DFT results

LDA on r2SCAN+rVV10 geometries run on free-standing (011) slab of polar orthorhombic (Pca21) ZrO₂ with 8 cation layers, polar axis c, 1×2 cell, with 1 × (F⁻ added on the positive face and O replaced by F on the negative face) per 76 Å² cell (remark: not checked against measurements; it may have no barrier to the lower form; only metastable) finished: vacuum-level shift on going from the negatively to the positively polarised face = -0.09 eV
LDA on r2SCAN+rVV10 geometries run on free-standing (101) slab of polar orthorhombic (Pca21) HfO₂ with 5 cation layers, polar axis c, bare (remark: not checked against measurements; it may have no barrier to the lower form; only metastable) finished: vacuum-level shift on going from the negatively to the positively polarised face = -1.48 eV
LDA on r2SCAN+rVV10 geometries run on a free-standing (011) film of 8 cation layers cut from polar orthorhombic (Pca21) Hf0.5Zr0.5O2, polar axis c, Hf and Zr in alternate planes, at -1.5% biaxial strain, bare (remark: not checked against measurements; it may have no barrier to the lower form; only metastable) finished: vacuum-level shift on going from the negatively to the positively polarised face = -1.85 eV